Simulation summary

tetragonal Mg₆CdZnO₈ (magnesium cadmium zinc oxide) (P4/mmm), vanadium replacing magnesium, site 1b at 0 0 0.5 by r²SCAN with HSE06 band edges -> (+2/+1) double donor level above the valence band 0.58 eV, (+2/+1) double donor level below the conduction band 2.38 eV, (+1/0) donor level above the valence band 1.88 eV, (+1/0) donor level below the conduction band 1.08 eV
Na2CeBiSe4 (P2/m) by HSE06 -> theoretical E_gap 2.17 eV
trigonal CsTlNpF₆ (cesium thallium neptunium fluoride) (P312) by r²SCAN -> dNN(Np–F) 2.17 angstrom, dNN(Tl–F) 2.78 angstrom, dNN(Cs–F) 3.03 angstrom
2H-AlAgO₂, CB electrons by HSE06 + SOC -> Seebeck coefficient (1e+21 cm⁻³ doping, 300 K) -24 uV/K
trigonal Sr₃Mn₂ZrO₉ (strontium manganese zirconium oxide) (P3̄m1) by r²SCAN -> antiferromagnetic ordering temperature 98 K, magnetic transition temperature from mean-field theory (MFT) 184 K, bandwidth of the spin-wave dispersion 28 meV, smallest spin wave velocity 9.2 km s⁻¹
tetragonal intermetallic TiFeAl₅ (P4/mmm) by r²SCAN + SOC -> anisotropy constant K -0.15 MJ/m³, MCA energy -0.10 meV per magnetic atom
WMo2Se6 (P3m1), holes by HSE06 + SOC -> peak relaxation-time-normalized power factor at 300 K with S at least 100 μV K⁻¹ in absolute value 2.8 ×10¹⁰ W/(m K² s), peak relaxation-time-normalized power factor at 600 K with S at least 100 μV K⁻¹ in absolute value 8.4 ×10¹⁰ W/(m K² s), peak relaxation-time-normalized power factor at 900 K with S at least 100 μV K⁻¹ in absolute value 22 ×10¹⁰ W/(m K² s)
monoclinic MgBaP₂O₇ (P2₁/c), at 300 K by r²SCAN -> c-axis lattice thermal conductivity of a single 100 nm grain 0.99 W m⁻¹ K⁻¹
cubic intermetallic TiMnRu₂ (Fm3̄m) by r²SCAN + SOC -> anisotropy constant K 0.68 MJ/m³, MCA energy 0.24 meV per magnetic atom
AuTi5N4 (R-3m), 197Au Mössbauer spectrum by r²SCAN -> Au quadrupole splitting -2.69 mm/s, principal EFG component Vzz at the Au site -25.3 ×10²¹ V/m², EFG asymmetry parameter η at the Au site 0.00
Rh4AuGa3 (P4/mmm) by r²SCAN -> principal EFG component Vzz at the Au site -0.88 ×10²¹ V/m², EFG asymmetry parameter η at the Au site 0.00, magnitude of the Au quadrupole coupling constant 11.7 MHz, highest Au NQR frequency 5.84 MHz
monoclinic AuRb₃HCl (P2₁/m), 197Au Mössbauer spectroscopy by r²SCAN+rVV10 -> Au quadrupole splitting 0.10 mm/s, principal EFG component Vzz at the Au site 0.95 ×10²¹ V/m², EFG asymmetry parameter η at the Au site 0.39